{"compound": "silicon", "system": "defect pair of arsenic at a substitutional site and an interstitial oxygen atom, charge +1, Cs symmetry, local vibrational mode: the highest of 2, an asymmetric Si-O-Si stretch", "method": "PBEsol at r²SCAN's lattice", "harmonic wavenumber (64-site cell, one k-point) [cm-1]": 1072}
{"compound": "α-quartz SiO2", "space_group": "P3221", "system": "C on Si's site next to interstitial Li, charge 0, C1 symmetry, local vibrational mode: the highest of 3, mainly a stretch of O-C", "method": "r2SCAN", "remark": "its lab check passed, but had no case like this", "harmonic wavenumber [cm-1]": 1341, "harmonic wavenumber (¹³C in place of ¹²C at the defect's C) [cm-1]": 1322, "harmonic wavenumber (¹⁸O in place of ¹⁶O at an O 1.33 Å from the defect's C) [cm-1]": 1309}
{"compound": "sapphire (aluminum oxide)", "system": "defect pair of a substitutional carbon impurity at the aluminum site and an interstitial hydrogen atom, charge 0, C3 symmetry, local vibrational mode: the 2nd highest of 4, a bend or wag of H across its bond to C, 2-fold degenerate", "method": "HSE06 at r²SCAN's lattice", "harmonic wavenumber [cm-1]": 1429}
{"compound": "4H-silicon carbide", "system": "defect pair of a silicon-on-carbon antisite defect and an interstitial hydrogen atom, 4H polytype, charge +1, Cs symmetry, local vibrational mode: the 3rd highest of 3, mostly of atoms other than the defect's H, in a phonon gap", "method": "RPBE at r²SCAN's lattice", "remark": "its lab check passed, but had no case like this", "harmonic wavenumber [cm-1]": 672}
{"compound": "hydroxylated m-HfO2(-111) surface (OH coverage: 2.3 nm⁻² terminal, 2.3 nm⁻² bridging)", "system": "band of the rock of CH3 bonded to C (mixed with the twist of CH2 bonded to C and S; C-C stretch of CH3 bonded to C; the higher in wavenumber of 2 such; 2 modes per cell) at the reacting site after the step OH* + EtSH → SEt* + H2O, supercell cross-section 1.3 nm²", "method": "r²SCAN+rVV10", "remark": "such values missed their lab check in r2SCAN+rVV10; the product may have lower forms", "harmonic wavenumber (intensity-weighted mean) [cm-1]": 1057, "harmonic wavenumber with D in place of H [cm-1]": 857}
{"compound": "beta-silicon nitride", "system": "substitutional carbon impurity at the silicon site, charge 0, Cs symmetry, local vibrational mode: the highest of 3, in a phonon gap", "method": "r2SCAN", "remark": "its lab check passed, but had no case like this", "harmonic wavenumber [cm-1]": 783, "harmonic wavenumber (¹³C in place of ¹²C at the defect's C) [cm-1]": 774, "harmonic wavenumber (¹⁵N in place of ¹⁴N at an N 1.54 Å from the defect's C) [cm-1]": 778}
{"compound": "clean Si0.25Ge0.75(001)-2×1", "system": "band of the bend of SiH bonded to two Ge and Si (2 modes per cell) at the reacting site after the step GeH4(g) → GeH3* + H* (at the two atoms of one dimer (bare Si and bare Si)), supercell cross-section 2.5 nm²", "method": "r²SCAN+rVV10", "remark": "the product may have lower forms", "harmonic wavenumber (intensity-weighted mean) [cm-1]": 611, "harmonic wavenumber with D in place of H [cm-1]": 459}